formula; space group; case; theory; remark; result
α-quartz SiO2; P3221; interstitial Si, charge +4; r2SCAN meta-GGA; "such values missed their lab check; an unsure alignment; the frozen core may make Si's shifts 10 to 20% too large"; "mean initial-state Si 2p binding energy shift of 2 atoms at 2.3 Å from the defect centre, relative to the pristine crystal 4.75 eV; initial-state Si 2p core-level shift ΔE_B with respect to the perfect crystal for the atom at 3.2 Å from the defect centre 2.78 eV; initial-state Si 2p core-level shift ΔE_B with respect to the perfect crystal for the atom at 3.3 Å from the defect centre 2.76 eV; initial-state Si 2p core-level shift ΔE_B with respect to the perfect crystal for the atom at 4.4 Å from the defect centre 3.45 eV; silicon 2p initial-state core-level shift (CLS) in binding energy with respect to the pristine crystal, for the one atom with the lower value among 2 inequivalent types 4.9 Å from the center of the defect 4.37 eV; initial-state ΔE_B(Si 2p) w.r.t. perfect crystal (one atom at r = 4.9 Å from defect center, higher-valued of 2 site types at this r) 4.52 eV"
beta-trisilicon tetranitride; -; C_N–C_Si, charge +1, on the N site with 3 Si at 1.73 Å; r2SCAN meta-GGA; "such values missed their lab check; the frozen core may make Si's shifts 10 to 20% too large"; mean initial-state Si 2p binding energy shift of 2 atoms at 3.5 Å from the defect centre, relative to the pristine crystal 0.95 eV
4H-SiC; P63mc; As on Si's site next to N on C's site, 4H polytype, charge 0, on the Si site with 4 C at 1.88 to 1.89 Å and the C site with 4 Si at 1.88 to 1.90 Å; r2SCAN meta-GGA; "such values missed their lab check; the frozen core may make Si's shifts 10 to 20% too large"; "mean initial-state Si 2p binding energy shift of 2 atoms at 2.2 Å from the defect centre, relative to the pristine crystal 0.24 eV; initial-state Si 2p core-level shift ΔE_B with respect to the perfect crystal for the atom at 2.3 Å from the defect centre 0.06 eV; mean initial-state Si 2p binding energy shift of 2 atoms at 3.3 Å from the defect centre, relative to the pristine crystal 0.06 eV; mean initial-state Si 2p binding energy shift of 2 atoms at 4.2 Å from the defect centre, relative to the pristine crystal -0.04 eV"
diamond cubic elemental silicon; Fd-3m; Ge_Si–O_i, charge 0; r2SCAN meta-GGA; "such values missed their lab check; one k-point can split like atoms by about 0.3 eV; the frozen core may make Si's shifts 10 to 20% too large"; initial-state Si 2p core-level shift ΔE_B with respect to the perfect crystal for the atom at 5.4 Å from the defect centre -0.04 eV
sinoite (disilicon dinitride oxide); -; v_Si defect, charge 0; r2SCAN meta-GGA; "such values missed their lab check; the frozen core may make Si's shifts 10 to 20% too large"; initial-state Si 2p core-level shift ΔE_B with respect to the perfect crystal for the atom at 3.8 Å from the defect centre -1.53 eV